Simulation summary

## HfO2 with the monoclinic P21/c crystal structure, in-plane lattice fixed to the polar phase's (011) plane at +2% biaxial strain, most stable orientation of this phase
DFT (LDA) results
remark: not checked against measurements
energy difference from the polar Pca2_1 film, E − E_film(Pca2_1): 21.4 meV per formula unit

## ZrO2 in the tetragonal P42/nmc structure with Sr replacing 3.12% of the cations, charge-balanced by vacancies on 1.56% of the O sites, film constrained in plane to the (111) net of the polar phase, biaxially strained by -2%, own lowest-energy orientation, alloy modeled by one Zr31SrO63 SQS
HSE06 on r2SCAN+rVV10 geometries results
remark: the same calculation in r2SCAN+rVV10 missed its lab check
energy difference from the polar Pca2_1 film, E − E_film(Pca2_1): -4.7 meV per formula unit

## Hf0.5Zr0.5O2 with the monoclinic P21/c structure and 6.25% cationic substitution by Ce, film constrained in plane to the (001) net of the polar phase, biaxially strained by -1%, own lowest-energy orientation, alloy modeled by one Hf15Zr15Ce2O64 SQS
DFT (PBEsol) results
remark: not checked against measurements
energy difference from the polar Pca2_1 film, E − E_film(Pca2_1): -32.4 meV per formula unit

## Hf0.5Zr0.5O2 with the monoclinic P21/c structure and 6.25% cationic substitution by Ti, film constrained in plane to the (111) net of the polar phase, biaxially strained by 0%, own lowest-energy orientation, alloy modeled by one Hf15Zr15Ti2O64 SQS
r2SCAN+rVV10 results
remark: not checked against measurements; the monoclinic phase is strongly distorted
energy difference from the polar Pca2_1 film, E − E_film(Pca2_1): 30.1 meV per formula unit

## Ti-doped tetragonal HfO2 (P42/nmc) with 6.25% of the cation sites substituted, film constrained in plane to the (111) net of the polar phase, biaxially strained by +2%, own lowest-energy orientation, alloy modeled by one Hf30Ti2O64 SQS
r2SCAN+rVV10 results
remark: this method missed its lab check; the tetragonal cell is distorted, and is tetragonal only on average
energy difference from the polar Pca2_1 film, E − E_film(Pca2_1): 35.7 meV per formula unit

## monoclinic (P21/c) ZrO2 with Y on 6.25% of the cation sites and compensating vacancies on 1.56% of the O sites, clamped to the polar phase's (111) plane at +2% biaxial strain, in its own lowest orientation, one quasi-random Zr30Y2O63 cell
DFT (r2SCAN) results
remark: not checked against measurements
energy difference from the polar Pca2_1 film, E − E_film(Pca2_1): -3.5 meV per formula unit

## HfO2:Mg (3.12 cat%) in the monoclinic P21/c phase with compensating V_O on 1.56% of sites, film constrained in plane to the (001) net of the polar phase, biaxially strained by +1%, own lowest-energy orientation, alloy modeled by one Hf31MgO63 SQS
r2SCAN+rVV10 results
remark: not checked against measurements
energy difference from the polar Pca2_1 film, E − E_film(Pca2_1): -43.1 meV per formula unit

## antipolar Pbca phase of HfO2 with Ba substituted on 3.12% of the cation sites and 1.56% of the O sites vacant for charge compensation, film constrained in plane to the (111) net of the polar phase, biaxially strained by -1%, own lowest-energy orientation, alloy modeled by one Hf31BaO63 SQS
r2SCAN+rVV10 results
remark: not checked against measurements
energy difference from the polar Pca2_1 film, E − E_film(Pca2_1): -25.3 meV per formula unit

## antipolar Pbca phase of HfO2 with Sr substituted on 3.12% of the cation sites and 1.56% of the O sites vacant for charge compensation, film constrained in plane to the (001) net of the polar phase, biaxially strained by -2%, own lowest-energy orientation, alloy modeled by one Hf31SrO63 SQS
HSE06 on r2SCAN+rVV10 geometries results
remark: not checked against measurements
energy difference from the polar Pca2_1 film, E − E_film(Pca2_1): -56.5 meV per formula unit

## polar Pca2₁ ZrO2 containing Mg on 3.12% of cation sites together with compensating O-site vacancies on 1.56% of O sites, film constrained in plane to the (001) net of the polar phase, biaxially strained by -3%, own lowest-energy orientation, alloy modeled by one Zr31MgO63 SQS
HSE06 on r2SCAN+rVV10 geometries results
remark: not checked against measurements
energy difference from the polar Pca2_1 film, E − E_film(Pca2_1): -55.7 meV per formula unit

## Ge-doped tetragonal ZrO2 (P42/nmc) with 6.25% of the cation sites substituted, film constrained in plane to the (111) net of the polar phase, biaxially strained by +1%, own lowest-energy orientation, alloy modeled by one Zr30Ge2O64 SQS
DFT (r2SCAN) results
remark: the same calculation in r2SCAN+rVV10 missed its lab check
energy difference from the polar Pca2_1 film, E − E_film(Pca2_1): -12.4 meV per formula unit

## antipolar Pbca-HfO2 with 6.25% of the host cations replaced by cerium, film constrained in plane to the (001) net of the polar phase, biaxially strained by -1%, own lowest-energy orientation, alloy modeled by one Hf30Ce2O64 SQS
DFT (LDA) results
remark: not checked against measurements
energy difference from the polar Pca2_1 film, E − E_film(Pca2_1): -18.5 meV per formula unit

## polar Pca2₁ HfO2 containing Al on 6.25% of cation sites together with compensating O-site vacancies on 1.56% of O sites, film constrained in plane to the (111) net of the polar phase, biaxially strained by -1%, own lowest-energy orientation, alloy modeled by one Hf30Al2O63 SQS
HSE06 on r2SCAN+rVV10 geometries results
remark: not checked against measurements
energy difference from the polar Pca2_1 film, E − E_film(Pca2_1): 0.0 meV per formula unit

## ZrO2, o-phase, Pbca, antipolar, in-plane lattice fixed to the polar phase's (111) plane at -3% biaxial strain, most stable orientation of this phase
DFT (r2SCAN) results
remark: not checked against measurements
energy difference from the polar Pca2_1 film, E − E_film(Pca2_1): -20.1 meV per formula unit

## antipolar Pbca phase of ZrO2 with Ba substituted on 3.12% of the cation sites and 1.56% of the O sites vacant for charge compensation, film constrained in plane to the (001) net of the polar phase, biaxially strained by +1%, own lowest-energy orientation, alloy modeled by one Zr31BaO63 SQS
DFT (r2SCAN) results
remark: not checked against measurements
energy difference from the polar Pca2_1 film, E − E_film(Pca2_1): -14.5 meV per formula unit

## antipolar Pbca-ZrO2 with 6.25% of the host cations replaced by titanium, film constrained in plane to the (111) net of the polar phase, biaxially strained by -1%, own lowest-energy orientation, alloy modeled by one Zr30Ti2O64 SQS
DFT (LDA) results
remark: not checked against measurements
energy difference from the polar Pca2_1 film, E − E_film(Pca2_1): -15.5 meV per formula unit

## antipolar Pbca phase of ZrO2 with Sc substituted on 6.25% of the cation sites and 1.56% of the O sites vacant for charge compensation, film constrained in plane to the (111) net of the polar phase, biaxially strained by -2%, own lowest-energy orientation, alloy modeled by one Zr30Sc2O63 SQS
DFT (LDA) results
remark: not checked against measurements
energy difference from the polar Pca2_1 film, E − E_film(Pca2_1): -13.9 meV per formula unit

## antipolar Pbca phase of ZrO2 with Ca substituted on 3.12% of the cation sites and 1.56% of the O sites vacant for charge compensation, film constrained in plane to the (111) net of the polar phase, biaxially strained by +2%, own lowest-energy orientation, alloy modeled by one Zr31CaO63 SQS
DFT (r2SCAN) results
remark: not checked against measurements
energy difference from the polar Pca2_1 film, E − E_film(Pca2_1): 3.5 meV per formula unit

## monoclinic (P21/c) Hf0.5Zr0.5O2 with La on 6.25% of the cation sites and compensating vacancies on 1.56% of the O sites, clamped to the polar phase's (001) plane at -3% biaxial strain, in its own lowest orientation, one quasi-random Hf15Zr15La2O63 cell
DFT (PBEsol) results
remark: not checked against measurements
energy difference from the polar Pca2_1 film, E − E_film(Pca2_1): -15.4 meV per formula unit

## antipolar Pbca phase of HfO2 with Ca substituted on 3.12% of the cation sites and 1.56% of the O sites vacant for charge compensation, film constrained in plane to the (001) net of the polar phase, biaxially strained by +1%, own lowest-energy orientation, alloy modeled by one Hf31CaO63 SQS
DFT (r2SCAN) results
remark: not checked against measurements
energy difference from the polar Pca2_1 film, E − E_film(Pca2_1): -18.0 meV per formula unit

## P42/nmc-phase HfO2 with 1.56% O-site vacancies left uncompensated, Hf32O63 cell, energetically most favorable orientation of this phase when held to the polar phase's (111) plane at +2% equibiaxial strain
r2SCAN+rVV10 results
remark: this method missed its lab check; the tetragonal cell is distorted, and is tetragonal only on average
energy difference from the polar Pca2_1 film, E − E_film(Pca2_1): 49.9 meV per formula unit

## ZrO2 in the tetragonal P42/nmc structure with Al replacing 6.25% of the cations, charge-balanced by vacancies on 1.56% of the O sites, film constrained in plane to the (001) net of the polar phase, biaxially strained by +1%, own lowest-energy orientation, alloy modeled by one Zr30Al2O63 SQS
HSE06 on r2SCAN+rVV10 geometries results
remark: the same calculation in r2SCAN+rVV10 missed its lab check; the tetragonal cell is distorted, and is tetragonal only on average
energy difference from the polar Pca2_1 film, E − E_film(Pca2_1): -1.6 meV per formula unit

## antipolar orthorhombic (Pbca) ZrO2 with Ce on 6.25% of the cation sites, clamped to the polar phase's (111) plane at -3% biaxial strain, in its own lowest orientation, one quasi-random Zr30Ce2O64 cell
DFT (PBEsol) results
remark: not checked against measurements
energy difference from the polar Pca2_1 film, E − E_film(Pca2_1): -9.2 meV per formula unit

## non-ferroelectric orthorhombic Hf0.5Zr0.5O2 with Pbcn symmetry, film constrained in plane to the (001) net of the polar phase, biaxially strained by -1%, own lowest-energy orientation, alloy modeled by one Hf16Zr16O64 SQS
HSE06 on r2SCAN+rVV10 geometries results
remark: not checked against measurements
energy difference from the polar Pca2_1 film, E − E_film(Pca2_1): 9.4 meV per formula unit